DFT results

Q: What does r2SCAN give for a Ga atom (bonded to 4 O at 1.77 to 2.00 Å) in a-InGaZnO4 at a low density of 4.75 g/cm³ (defect-free, quenched sample 3) (remark: such values missed their lab check; a learned potential made the glass)?
A: The ⁷¹Ga quadrupole coupling constant (C_Q) is 28.1 MHz and the EFG asymmetry parameter η is 0.83.